Q: What does r²SCAN give for AgY2F8 [C2/m, #12]?
A: The mean bond length between the Y site and its 8 nearest neighbours is 2.282 angstrom.

Q: What does r²SCAN give for GaPt2CaSr [Imm2, #44]?
A: The maximum first-shell Ca–neighbour separation r_max is 3.707 angstrom.